DFT results

With optB88-vdW//rev-vdW-DF2, we obtain for WOCl$_{3}$ adsorbed on the silicon-terminated (112) face of tetragonal WSi$_{2}$ already covered with 12.1 oxygen atoms per square nanometer (surface cell area 1.24 nm²) (remark: the same calculation in rev-vdW-DF2 missed its lab check on clean surfaces; the surface itself rearranges; the layer rearranges into a higher form than its reference, and a lower one may exist; an adsorbed state may be short-lived; may include a further rebuilding of the surface) an energy of adsorption (negative = exothermic) of -0.53 eV and a change in adsorbate binding energy from the clean surface (positive = weakened, negative = strengthened) of 2.51 eV.